Simulation summary

| Crystal | Symmetry | Case | Method | Remark | Result |
|---|---|---|---|---|---|
| wurtzite AlAs | #186 | +3% (0001) biaxial strain, out-of-plane dimension fixed | GFN1-xTB (tight binding) | - | energy difference ΔE with respect to the unstrained lattice 17.84 meV per atom; mean in-plane stress (negative in compression) 4.059 GPa |
| β-Si3N4 | P63/m | +2% uniaxial strain along [0001] | r2SCAN | - | energy difference ΔE with respect to the unstrained lattice 6.575 meV per atom; longitudinal stress in uniaxial tension (+) or compression (−) 10.12 GPa |
| CsSbP2O8 | P-3 | -1.6% uniaxial strain along [0001] | MACE-MPA-0 (machine-learned potential) | - | energy difference ΔE with respect to the unstrained lattice 0.566 meV per atom; longitudinal stress in uniaxial tension (+) or compression (−) -0.693 GPa |
| CaGa2 | P63/mmc | +2% biaxial strain in the (0001) plane | r2SCAN | doubtful | energy difference ΔE with respect to the unstrained lattice 7.168 meV per atom |
| platinum palladium nickel silicide (PtPd$_{2}$NiSi$_{4}$) | #6 | uniaxial [010] strain of +0.75% | MACE-MPA-0 (machine-learned potential) | - | energy difference ΔE with respect to the unstrained lattice 0.193 meV per atom; longitudinal stress in uniaxial tension (+) or compression (−) 0.587 GPa |
| γ-Ge$_{3}$N$_{4}$ | #227 | +2% (111) biaxial strain, out-of-plane dimension fixed | LDA | - | energy difference ΔE with respect to the unstrained lattice 14.26 meV per atom; mean in-plane stress (negative in compression) 12.01 GPa |
| LaPt5 | P6/mmm | +0.8% uniaxial strain along [1-100] | r2SCAN | - | energy difference ΔE with respect to the unstrained lattice 0.716 meV per atom; longitudinal stress in uniaxial tension (+) or compression (−) 1.453 GPa |
| ZnSiO$_{3}$ | #8 | uniaxial [001] strain of -2% | rigid-ion Morse (force field) | - | energy difference ΔE with respect to the unstrained lattice 1.641 meV per atom; longitudinal stress in uniaxial tension (+) or compression (−) -2.561 GPa |
| magnesium cadmium zinc oxide (Mg$_{6}$CdZnO$_{8}$) | #123 | uniaxial [001] strain of +1% | PBEsol | - | energy difference ΔE with respect to the unstrained lattice 0.591 meV per atom; longitudinal stress in uniaxial tension (+) or compression (−) 2.038 GPa |
| GeSi$_{2}$O$_{6}$ | #21 | uniaxial [100] strain of +0.8% | MACE-MPA-0 (machine-learned potential) | - | energy difference ΔE with respect to the unstrained lattice 0.374 meV per atom; longitudinal stress in uniaxial tension (+) or compression (−) 1.016 GPa |
| lead zirconium titanium oxide (Pb$_{5}$Zr$_{3}$Ti$_{2}$O$_{15}$) | #8 | +2% strain along [100], no Poisson relaxation | PET-OMAD-S (machine-learned potential) | - | energy difference ΔE with respect to the unstrained lattice 3.086 meV per atom; longitudinal stress in uniaxial tension (+) or compression (−) 3.439 GPa |
| sodium manganese indium telluride (NaMn$_{2}$InTe$_{4}$) | #121 | uniaxial [110] strain of +3% | SevenNet-l3i5+D3(BJ) (machine-learned potential) | - | energy difference ΔE with respect to the unstrained lattice 1.865 meV per atom; longitudinal stress in uniaxial tension (+) or compression (−) 0.588 GPa |
| CuAu-ordered Ga$_{2}$PAs | #115 | uniaxial [001] strain of -0.5% | PBE+D3(BJ) | - | energy difference ΔE with respect to the unstrained lattice -0.411 meV per atom; longitudinal stress in uniaxial tension (+) or compression (−) -0.403 GPa |
| cubic Co$_{3}$O$_{4}$ | - | +1.6% biaxial strain parallel to (111) | PET-OMat-S (machine-learned potential) | - | energy difference ΔE with respect to the unstrained lattice 5.351 meV per atom; mean in-plane stress (negative in compression) 5.497 GPa |
| Ga$_{2}$PSb | #115 | +3% (001) biaxial strain, out-of-plane dimension fixed | PBE+D3(BJ) | - | energy difference ΔE with respect to the unstrained lattice 18.73 meV per atom; mean in-plane stress (negative in compression) 3.817 GPa |
| wurtzite AlN | - | -4.5% (11-20) biaxial strain, out-of-plane dimension fixed | PBE+D3(BJ) | - | energy difference ΔE with respect to the unstrained lattice 64.94 meV per atom; mean in-plane stress (negative in compression) -23.87 GPa |
| scandium indium aluminum nitride (Sc$_{2}$InAlN$_{4}$) | #160 | +0.5% biaxial strain parallel to (0001) | PET-MAD-S 1.6 (machine-learned potential) | - | energy difference ΔE with respect to the unstrained lattice 0.843 meV per atom; mean in-plane stress (negative in compression) 2.496 GPa |
| 2H-CuAlO2 | P63/mmc | -1.2% biaxial strain in the (0001) plane | PBEsol+D3(BJ) | - | energy difference ΔE with respect to the unstrained lattice 3.263 meV per atom; mean in-plane stress (negative in compression) -4.599 GPa |
| iron cobalt nickel boride (Fe$_{5}$CoNi$_{2}$B$_{8}$) | #6 | uniaxial [100] strain of +2% | rSCAN | doubtful | energy difference ΔE with respect to the unstrained lattice 2.668 meV per atom; longitudinal stress in uniaxial tension (+) or compression (−) 5.552 GPa |
| Co$_{2}$Ag$_{3}$Cu$_{11}$ intermetallic | #156 | uniaxial [0001] strain of -0.8% | MACE-MPA-0 (machine-learned potential) | - | energy difference ΔE with respect to the unstrained lattice 0.455 meV per atom; longitudinal stress in uniaxial tension (+) or compression (−) -1.385 GPa |
| CdHg4S5 | R3m | -1.6% biaxial strain in the (0001) plane | Stillinger-Weber (force field) | - | energy difference ΔE with respect to the unstrained lattice 4.840 meV per atom; mean in-plane stress (negative in compression) -1.959 GPa |
| Fe$_{2}$Co$_{3}$Ni$_{3}$ intermetallic | #47 | +4.5% biaxial strain parallel to (001) | MEAM (force field) | - | energy difference ΔE with respect to the unstrained lattice 27.86 meV per atom; mean in-plane stress (negative in compression) 7.673 GPa |
| In5GaAs6 | Cm | +1.2% biaxial strain in the (001) plane | AM05 | - | energy difference ΔE with respect to the unstrained lattice 2.835 meV per atom; mean in-plane stress (negative in compression) 1.349 GPa |
| β-ReCl4 | P2/c | +1% uniaxial strain along [001] | PBE+D3(BJ) | - | energy difference ΔE with respect to the unstrained lattice 0.024 meV per atom; longitudinal stress in uniaxial tension (+) or compression (−) 0.166 GPa |